DFT results

Calculations on the (001) surface of La3AlCrS7 in P21 (ending in S over S and La) with r²SCAN yield a surface energy of 0.76 J/m2.

With r²SCAN, we obtain for the NaSr3NbO6(11-20) surface in R-3c (2 Sr termination above 2 O) a surface energy of 0.98 J/m2.

Calculations on the (01-1) surface of Ca2Fe3O8 in P-1 (ending in O over O and Ca) with r²SCAN+U yield a surface energy of 1.01 J/m2.

With r²SCAN, we obtain for the lithium calcium germanate(001) surface in I-42m (a half layer of Li termination above 2 O) a surface energy of 0.94 J/m2.